crystal  symmetry  case  method  remark  result
cubic Mo  Im-3m, cubic  cleavage along a (100) plane decorated with F interstitials, fluorine sheet concentration 2.52/nm², equivalent to 1 in every 4 primitive planar cells, neutral supercell, split at an interlayer distance of 1.58 Å  DFT (r2SCAN)  r2SCAN probably overstates the clean faces' magnetism  rigid separation energy in the large-separation limit 5.333 J/m2
a-In–Ga–Zn–O with cation ratio In:Ga:Zn = 10:1:1  -  O atom (neighbours Zn at 1.96 Å (which has 4 O), In at 2.15 Å (5 O), In at 2.27 Å (6 O), In at 2.33 Å (6 O); 2.14 Å from the defect) at an O vacancy (charge +2; the missing O was bonded to 2 In and 2 Zn; nearest metals Zn at 2.2 Å, In at 2.3 Å, In at 2.5 Å, Zn at 2.5 Å and In at 3.4 Å)  LAK on r2SCAN geometries  such values missed their lab check; a learned potential made the glass; the sign means little, as η is near 1  ¹⁷O quadrupole coupling constant (C_Q) -2.17 MHz; EFG asymmetry parameter η 0.99
a-In–Ga–Zn–O with cation ratio In:Ga:Zn = 3:1:1  -  O atom (bonded to 4 In; 3.64 Å from the defect) at an O vacancy (charge +2; the missing O was bonded to 2 In and 2 Zn; nearest metals In at 2.0 Å, In at 2.2 Å, Zn at 2.6 Å, Zn at 2.9 Å and Zn at 3.1 Å)  LAK on r2SCAN geometries  such values missed their lab check; a learned potential made the glass; includes a lasting rearrangement of the glass  ¹⁷O quadrupole coupling constant (C_Q) -2.65 MHz
wurtzite AlN  P63mc, hexagonal  Ti-Ge pair (TiAl–GeAl), charge +1, spin 1/2, about Cs symmetry, nucleus: Al with 4 N at 1.87 to 1.90 Å, 3.16 Å from the atom with the most spin, mean of 2 alike  hybrid DFT (HSE06)  the isotropic part lacks core polarization  ²⁷Al principal hyperfine constant Aii (smallest in magnitude) 9.18 MHz; ²⁷Al principal hyperfine constant Aii (middle in magnitude) 9.67 MHz; largest-magnitude principal value of the ²⁷Al hyperfine tensor 12.3 MHz
substitutional Si (for Co) at the B20-CoSi/bcc-Ta (001)/(110) coincidence interface  -  area per antisite 1.15 nm², commensurate at 6:15 surface cells, twist angle of 1°, in-plane strains of 2.7% and -3.2% in Ta  DFT (r2SCAN)  not checked against measurements; an idealized interface, with no sites tried inside the Ta; r2SCAN probably overstates its magnetism; the host has moments that may be an artifact; the interface was relaxed in a higher electronic state; the conductor would break within itself first  free-surface segregation energy from a substitutional site in bulk CoSi (negative if bound) (antisite atom on the Ta fracture surface) -2.25 eV
NiSi2  Fm-3m  K migration by the vacancy mechanism, on Si's site, paired with a vacancy of Si, rich limits set by the pure elements or spontaneous vacancies, ignoring other compounds  optB86b-vdW on r2SCAN geometries  the same calculation in r2SCAN missed its lab check; diffusion in real samples may be far faster  activation energy of diffusion with equilibrium vacancies, Ni-rich 0.44 eV; activation energy of diffusion with equilibrium vacancies, Si-rich 0.93 eV
aqueous reaction C2H8O2Si2 (SMILES C[Si]1(C)O[SiH2]O1) + HF → SiF(CH3)2(OSiH2OH)  -  1 M in pure H2O, no dissociation, no explicit solvent waters  PBE0-D3(BJ)/SMD//B3LYP-D4  checked against only a few measurements; the continuum hydrates HF too weakly  ΔG_rxn at 25 °C -115.9 kJ/mol
CH3OH(ad) → CH2OH(ad) + H(ad) on Cp/Ru(0001) (Cp precoverage 1.3 × 10¹⁴ cm⁻²)  -  1.59 nm² of surface per periodic cell  harmonic transition-state theory on rev-vdW-DF2  this method missed its lab check on clean surfaces' barriers; any barrier to entering the layer is left out  log10 of the reactive sticking probability at 300 °C, assuming no blocking by the layer -3.4
Zn/Si co-doped zinc-blende Al0.67Sc0.33N (8.33% Zn and 8.33% Si, as fractions of cation sites)  -  zero stress, one Al24Sc16Si4Zn4N48 special quasirandom structure (SQS)  HSE06 on r2SCAN+rVV10 geometries  not checked against measurements  total energy relative to the wurtzite structure 78.0 meV per formula unit
baddeleyite-type HfO2  -  Cu-Al pair (Cu_i–Al_Hf), charge +3, spin 1/2, about C1 symmetry, nucleus: Cu with 5 O at 1.80 to 2.36 Å, 1 Al at 2.53 Å and 1 Hf at 2.68 Å, part of the defect, 3.24 Å from the atom with the most spin  hybrid DFT (HSE06)  not checked against measurements  ⁶³Cu quadrupole coupling constant CQ 87.4 MHz; EFG asymmetry parameter η 0.04
Al(CH3)3I(ads) → Al(CH3)2I(ads) + CH3(ads) on Al/Cu-terminated θ CuAl2(101)  -  -  rev-vdW-DF2  -  transition-state Al–C bond length for the bond being broken 3.50 Å; ν_imag of the transition state (magnitude, slab frozen) 27 cm-1; Bader charge on the adsorbate in the transition state (net) -0.73 e; ZPE correction to the forward barrier -0.01 eV
CC(O)O* → CO2* + C* on Pt(111)  -  -  rev-vdW-DF2  -  breaking C–C bond length in the transition state 1.69 Å; ν_imag of the transition state (magnitude, slab frozen) 264 cm-1; Bader charge on the adsorbate in the transition state (net) -0.49 e; ZPE correction to the forward barrier -0.07 eV